Simulation summary

When a wurtzite ZnO (0001) slab model (space group P63mc, 7 cation layers, no substrate) (2×2 cell, with 2 × (OH⁻ added on the positive face and H⁺ added on the negative face), doped with 1 In for Zn and 1 N for O per 36 Å² cell, dopants in the outermost cation layer at the polarization's negative face) is calculated with PBEsol on r2SCAN+rVV10 geometries (remark: not checked against measurements), the solution energy (taking up bixbyite In2O3 and NH3 and giving off wurtzite ZnO and H2O) is 0.923 eV per In.

We ran r2SCAN molecular dynamics on the recoil ejection of SiH from the surface of Si₀.₅Ge₀.₅(100) (2×1), H-capped on every dimer atom, with 1.6 nm⁻² of extra O added (SiH given 11.69 eV along the outward surface normal as one unit, bound to the surface by 2 Si-Ge and 1 Si-O bonds, Si 1.36 Å beneath the top atom, 1.22 nm² cell, T = 0 K, one MD run) and found that its peak restoring force F_max on SiH is 6.11 eV/Å, its SiH displacement along the outward normal at peak force is 1.06 Å, its θ of ejected SiH (from the normal, on clearing the surface) is 45 degrees, its in-plane translational energy of SiH on leaving the surface is 0.86 eV, its internal kinetic energy E_kin,int of SiH on clearing the surface is 0.41 eV and its E_kin of the slab at the instant the ejected SiH clears the surface is 1.22 eV.

We ran harmonic transition-state theory on RPBE//rev-vdW-DF2 on PF₃ loss from Ru(PF₃)₅* to give Ru(PF₃)₄* and PF₃* on Ru(0001) with a pre-existing adlayer of 1.9 PF₃ per nm² (supercell area of 1.59 nm²) (remark: any barrier to entering the layer is left out; the saddle is mainly another motion than the bond's breaking; may be too fast, as any rise to the separated fragments isn't counted; further bonds break past the saddle) and found that its log10 of the unblocked reaction probability per gas-surface encounter at 300 °C (no blocking by the layer) is -25.4.

We ran r2SCAN + Landauer transport on W substituting for Al at the Σ3 (111)[11̄0] symmetric tilt grain boundary in CsCl-type NiAl (3.52 solute atoms/nm²) (remark: this method missed its lab check on pure metals' clean boundaries; may not be converged) and found that its excess specific resistance relative to the clean boundary is 0.543 fΩ m², its specific resistance is 1.24 fΩ m², its mean electron reflectance is 57.3 % and its Landauer conductance per unit cross-sectional area is 0.4612 ×10¹⁵ S/m².

When the reaction Zr(CH3O)(MeCp)* → Zr(CH3O)* + (MeCp)* on Al-terminated D023-ZrAl3(110) is calculated with rev-vdW-DF2 (remark: this method missed its lab check; DFT didn't follow the whole path; the saddle is mainly another motion than the bond's breaking), the activation energy from the adsorbed reactant is 1.91 eV.

We ran r²SCAN on amorphous gallium zinc oxide (5:1 Ga:Zn) with one O replaced by F (for EF at the conduction band minimum and ½F₂ and ½O₂ reservoirs, at the oxygen site formerly bound to gallium at 1.86, 1.86 and 1.95 Å) (remark: a learned potential made the glass; not checked against measurements; one site in one model) and found that its defect formation energy, q = +1 is -0.27 eV and its defect formation energy, q = -1 is -0.27 eV.

When the S_As-Mg_Ga complex in cubic AsGa (charge-state-specific ground-state geometry) is calculated with HSE, the ΔE^f (q = 0, hydrostatic, ΔV/V0 = -1.5%) is 14 meV, the ΔE^f (q = 0, hydrostatic, ΔV/V0 = +1.5%) is -16 meV, the strain-induced change in formation energy of the defect in charge state 0, most favourable orientation, (001) biaxial strain of -2% is 9 meV, the strain-induced change in formation energy of the defect in charge state 0, most favourable orientation, (001) biaxial strain of +2% is -36 meV, the strain-induced shift in formation energy for the lowest-energy defect orientation, uniaxial stress along [110], -1% strain, q = 0 is 4 meV and the strain-induced shift in formation energy for the lowest-energy defect orientation, uniaxial stress along [110], +1% strain, q = 0 is -8 meV.

When Ge(100)-(2×1), with one H on each dimer atom, after adsorbing 6.3 O per nm² (1.28 nm² cell) is calculated with r2SCAN+rVV10 (remark: a rebuilt layer, which a real surface needn't reach; from a provisional projection), the avg. O–Ge ICOHP, added O bonded to 1 Ge and 1 H is -7.37 eV, the ICOBI O–Ge bond order averaged over added O with 1 Ge and 1 H neighbors is 0.82, the mean O-H ICOHP for added O bonded to 1 Ge and 1 H is -9.16 eV and the average ICOBI bond order of the O–H bonds of added O bonded to 1 Ge and 1 H is 0.78.

When a free-standing (010) slab of antipolar orthorhombic (Pbca) Hf₀.₅Zr₀.₅O₂ with 6 cation layers (indices based on a 10.0 × 5.2 × 5.1 Å unit cell, layered Hf/Zr ordering, 2 adsorbed H₂O per face, 51 Å² surface cell) is calculated with LDA on r2SCAN+rVV10 geometries (remark: the same calculation in r2SCAN+rVV10 missed its lab check; the bare film is only metastable), the total-energy change on adsorption per H₂O added to the pristine slab (negative if stabilizing) is -2.535 eV.

When the third intermediate in the aqueous cleavage of the Si-H bond of SiH2(NH2)-H (a cluster model of hydrogen-rich nitride or polysilazane) by F⁻ (3 further explicit waters, etchant at 1 mol/L, associative path; at this point: adduct) is calculated with B3LYP-D4/C-PCM, the Si–H distance to the leaving group is 1.550 Å.

We ran HSE06 on r2SCAN+rVV10 geometries on lanthanum-doped tetragonal ZrO₂ (space group P42/nmc) with La on 6.25% of its cation sites and compensating vacancies on 1.56% of its O sites (εxx = εyy = -3% referred to the polar phase's (111) plane, this phase's own lowest-energy orientation, one SQS realization, Zr₃₀La₂O₆₃) (remark: not checked against measurements; the tetragonal cell is distorted, and is tetragonal only on average) and found that its offset of the highest occupied level from that of the polar Pca2_1 film, aligned at the anions is -0.12 eV and its ΔEC relative to the polar Pca21 film (aligned at the anions) is 0.26 eV.

When the V_O-Ca_Al complex in α-Al₂O₃ (R3̄c, No. 167) (charge -1, atom: O with 3 Al at 1.79 to 1.91 Å and 1 Ca at 2.10 Å, 2.1 Å from the defect) is calculated with r2SCAN ΔSCF (remark: such values missed their lab check), the O 1s binding energy shift with respect to the pristine bulk is -1.13 eV, the initial-state O 1s binding-energy shift with respect to the pristine crystal is -1.20 eV and the final-state relaxation contribution to the O 1s BE shift from the perfect-lattice value is 0.07 eV.

We ran HSE06-D3(BJ)//r2SCAN+rVV10 on the ligand transfer F* + TiCl4 → Cl* + TiFCl3, which hands Cl to a top Sc atom (originally bonded to 5 F) on ScF₃(100), fivefold site (1.62 nm² supercell) (remark: r2SCAN+rVV10 missed its lab check on barriers; a higher saddle may lie on the way; a lower path may exist; a more strongly bound state lies off this path) and found that its overall energy barrier, desorption included (largest energy rise from any state to any later state) is 1.50 eV.

When the band of the torsion of OH bonded to Ga (mixed with the Ga-O stretch of O bonded to two Ga and two Zn; one mode per cell) at the reacting site before the step O-H* + O-ZnEt* → (O)2Zn* + C2H6 (earlier: ZnEt2 binds at O-H and loses Et as C2H6) on a-InGaZnO₄ terminated by OH at an areal density of 6.9 nm⁻² (1.2 nm² surface cell) is calculated with r2SCAN+rVV10 (remark: one small patch, and a learned potential made the glass), the relative contribution of the named vibration to the band is 53 %.

We ran r2SCAN+rVV10//rev-vdW-DF2 on atomic H adsorbed on Ir(100) (remark: the same calculation in rev-vdW-DF2 missed its lab check) and found that its formation energy E_f with respect to gaseous H₂ is -0.79 eV.

When the Pd(111) surface carrying 5.1 adsorbed oxygen atoms per nm², with no termination before adsorption (0.79 nm² supercell) is calculated with RPBE//r2SCAN+rVV10 (remark: a rebuilt layer, which a real surface needn't reach; its electronic state is in doubt; r2SCAN+rVV10 missed its lab check on level shifts; r2SCAN+rVV10's magnetism here may be an artefact), the work function is 5.50 eV and the modification-induced work function change, ΔΦ is 0.48 eV.

When a 4-atom In cluster on monolayer 1T-PtSe2 (lowest heaped or upright form) is calculated with r2SCAN+rVV10, the minimum In–In distance within the cluster is 3.04 Å, the shortest distance to a surface Se atom is 2.98 Å, the cluster charge by Bader (QTAIM) partitioning is 1.24 e, the Hirshfeld net spin population N↑ − N↓ of the cluster is 1.2 μ_B and the E_adh, frozen free-cluster reference (positive = bound) is 2.63 eV.

When B on Si's site with added H near the interface of pseudomorphic Si0.75Ge0.25 on Si(001) (0.7 Å into the Si from interface 1) is calculated with HSE (remark: one site in one model; not checked against measurements), the H binding energy Eb (free-atom reference, EF at the Si₀.₇₅Ge₀.₂₅ VBM, positive = bound) is 2.02 eV, the H removal energy referenced to the free atom at EF = (Ec + Ev)/2 of Si₀.₇₅Ge₀.₂₅ (positive if bound) is 1.56 eV and the E_bind(H) (isolated-atom reference, exothermic positive, EF = E_CBM of Si₀.₇₅Ge₀.₂₅) is 1.10 eV.

When an O vacancy with added S near the interface of orthorhombic Hf₀.₅Zr₀.₅O₂(100) on amorphous SiO₂ (0.7 Å deep in the o-phase Hf₀.₅Zr₀.₅O₂, relative to interface 1) is calculated with HSE (remark: one site in one model), the total spin magnetization in charge state +1 is 1 μ_B, the shortest bond distance from the S atom, to a neighbouring Zr, charge state +1 is 2.447 Å, the atomic charge of S in the intrinsic atomic orbital basis, charge state +1 is -0.18 e and the peak single-atom spin from Hirshfeld population analysis, on S, in the +1 charge state is 0.47 μ_B.

When the Gaᵢ-Ca_Ga complex in β-Ga₂O₃ (C2/m, No. 12) (charge +1, spin 1/2, on the Ga site with 6 O at a mean 2.00 Å, about C1 symmetry, nucleus: O with 3 Ga at 1.86 to 1.99 Å, 2.96 Å from the atom with the most spin) is calculated with r2SCAN on HSE06 geometries (remark: this charge is never the stable one; in a test radical the isotropic part was over 25% off the all-electron value), the ¹⁷O Fermi contact term is -88.7 MHz and the ¹⁷O anisotropic HFCC A_aniso (A∥ = A_iso + 2A_aniso) is -13.4 MHz.

When gaseous Si(tBu)F3 (name: (tert-butyl)trifluorosilane) is calculated with binary-encounter-Bethe (BEB) theory on G0W0 levels//ωB97X-D3(BJ) (remark: not checked against measurements), the kiz (Maxwellian, Te = 2 eV) is 1.3e-16 m³/s, the kiz (Maxwellian, Te = 3 eV) is 1.6e-15 m³/s, the kiz (Maxwellian, Te = 5 eV) is 1.4e-14 m³/s and the kiz (Maxwellian, Te = 10 eV) is 9e-14 m³/s.

When a Zn atom (neighbours O at 1.95, 1.96 and 2.03 Å; H at 1.63 Å; nearest metal Ga at 2.90 Å; 1.63 Å from the defect) at an O vacancy holding one H (charge -1; as H on metal; the missing O was bonded to 1 In and 2 Zn; nearest metals Zn at 1.8 Å, Zn at 2.0 Å, In at 2.1 Å, In at 3.3 Å and Ga at 3.4 Å) in a-InGaZnO (In:Ga:Zn = 3:1:2) is calculated with r²SCAN (remark: not checked against measurements; a learned potential made the glass; it may ionize in a larger cell; metals trap two of the electrons, and in HSE06 such forms are almost never as stable as charge +1; without the cell's charged background, about 0.2 eV higher per unit of positive charge; with the core hole its sign may differ), the initial-state contribution to the Zn 1s binding energy shift from the average over Zn atoms in the defect-free film is 0.78 eV and the ΔEB(Zn 1s, initial state) with respect to the same site in the defect-free cell is 0.76 eV.

We ran r2SCAN+rVV10//rev-vdW-DF2 on the surface reaction Al(CH₃)₃(ads) → Al(CH₃)₂(ads) + CH₃(ads) on N(CH₃)₂-covered Mo(321) (3.6 N(CH₃)₂ per nm²) (supercell area of 1.11 nm²) (remark: the same calculation in rev-vdW-DF2 missed its lab check on clean surfaces' barriers; the layer rearranges into a higher form than its reference, and a lower one may exist) and found that its ETS relative to the gas-phase reactant is -0.99 eV.

We ran PBEsol on rescaled r2SCAN geometries on the Cu-C pair (Cu on Rh's site and interstitial C) in Rh (Fm3̄m, No. 225) (108-site supercell, pair separation 3.32 Å, 3 common host neighbors, C coordinated by 6 Rh) (remark: not checked against measurements) and found that its binding energy (positive for attraction) is 0.150 eV.

We ran r²SCAN on an O atom (bonded to 3 Ga; 2.94 Å from the defect) at an O vacancy holding two H (charge +2; as one H on metal and a hydroxyl; the missing O was bonded to 2 Ga and 2 Zn; nearest metals Ga at 1.9 Å, Zn at 1.9 Å, Ga at 2.4 Å, Zn at 2.5 Å and Zn at 3.3 Å) in a-GaZnO (Ga:Zn = 2:1) (remark: not checked against measurements; a learned potential made the glass; without the cell's charged background, about 0.2 eV higher per unit of positive charge; with the core hole its sign may differ) and found that its initial-state contribution to the O 1s binding energy shift from the average over O atoms in the defect-free film is 0.54 eV and its ΔEB(O 1s, initial state) with respect to the same site in the defect-free cell is 0.07 eV.

We ran RPBE//r2SCAN+rVV10 on the reaction O-H* + Ga(NMe2)3 → O-Ga(NMe2)2* + HNMe2 (first ligand exchange) on OH-covered bixbyite In₂O₃(111), bridging OH site density 3.4 per nm² (1.78 nm² supercell) (remark: not checked against measurements; a more strongly bound state lies off this path) and found that its reactant adsorption energy (negative if bound) is 0.10 eV.

We ran r2SCAN+rVV10 on the reaction AlCl3(g) → AlCl2* + Cl* (dissociative adsorption; AlCl2 goes to the N atom and Cl to the Ga atom) at two top atoms that face each other across a trough (bare Ga and bare N) on unpassivated clean GaN(101̄0) surface (1.32 nm² supercell) and found that its formed Al-N bond length in the final state (FS) is 1.93 Å and its formed Cl-Ga bond length in the final state (FS) is 2.55 Å.

We ran r2SCAN+rVV10 on EtSH adsorbed on AlN(0001), with OH on three in four of the top Al atoms and H2O on the rest (coverage 1.00 × 10¹⁴ cm⁻², molecular state) (remark: not checked against measurements; the slab has an unscreened polarization field; the surface is metastable, as it has a lower form) and found that its adsorption energy (negative if bound) is -0.46 eV.

We ran HISS on the Fᵢ-Mg_Si complex in 4H-CSi (P6₃mc, No. 186) (quasi-cubic Si site, spin moment 2 μB in charge state +1 and 1 μB in charge state 0) (remark: the spin is unsure; this method missed its lab check) and found that its trap level Et − Ev (+/0) is 0.73 eV and its trap depth Ec − Et (+/0) is 2.95 eV.

We ran r2SCAN ΔSCF on r2SCAN+rVV10 geometries on a C atom (bonded to 3 H and Al; C-Al 1.99 Å) of intact adsorbed AlMe3 on bare monoclinic HfO2(-111) (coverage 0.76 per nm²) (remark: its lab check passed, but had no case like this) and found that its C 1s binding energy (referenced to the vacuum level of the adsorbate-free surface, calibrated to one measured line) is 288.27 eV.

When Sb-substituted anatase TiO₂ (I41/amd) ([Sb] = 9.1×10²⁰ cm⁻³, 3.12% of Ti sites) (non-SOC calculation, ordered array of neutral impurities, host at its undoped r2SCAN lattice constants) is calculated with r²SCAN (remark: the same calculation in HSE06 missed its lab check), the computed bandgap shift upon doping, measured between the host-like band edges is 0.110 eV.

We ran GGA-PBEsol on tetragonal (P42/nmc) ZrO2 with K on 6.25% of the cation sites and compensating vacancies on 4.69% of the O sites (stress-free, one quasi-random Zr30K2O61 cell) (remark: not checked against measurements; the tetragonal cell is distorted, and is tetragonal only on average; nearer to cubic than to tetragonal) and found that its shortest pseudocubic lattice parameter is 5.119 Å, its intermediate pseudocubic lattice parameter is 5.119 Å and its max(apc, bpc, cpc) is 5.148 Å.